Simulation summary

tetragonal VW8 (I4/mmm, tetragonal) by GGA-PBEsol → atomic volume 15.4 Å³/atom